First-principles data

r2SCAN meta-GGA gives Ag9Cu (space group P4/m) an E_form of 0.04 eV per atom.

DFT (PBEsol) predicts that NaRhSe2 (space group R-3m) has an E_form of -0.69 eV per atom.

mBEEF gives Al6CuMo2Ni (space group Amm2) (remark: doubtful: it includes the strain energy of another functional's geometry) an E_form of -0.25 eV per atom.

r2SCAN meta-GGA predicts that CdGa2MgPd4 (space group P4/mmm) has an E_form of -0.60 eV per atom.

SevenNet-0 (machine-learned potential) predicts that CsHI2 (space group I4/mcm) has an E_form of -0.90 eV per atom.

r2SCAN meta-GGA gives BaCuO6S (space group P312) (remark: doubtful) an E_form of -1.36 eV per atom.

WC gives Cd4STe3 (space group P3m1) (remark: doubtful: it includes the strain energy of another functional's geometry) an E_form of -0.41 eV per atom.

DFT (PBEsol) predicts that Ni2Si4VZr (space group P4mm) has an E_form of -0.63 eV per atom.

RPA@r2SCAN predicts that MgOSc2 (space group R-3m) has an E_form of -1.53 eV per atom.

PET-OMat-S (machine-learned potential) gives Al6CoNbW (space group P2) an E_form of -0.17 eV per atom.

r2SCAN meta-GGA gives Cu2InS4Sc (space group P2221) an E_form of -1.00 eV per atom.

DFT (PBEsol) predicts that BiCrS2 (space group R-3m) has an E_form of -0.55 eV per atom.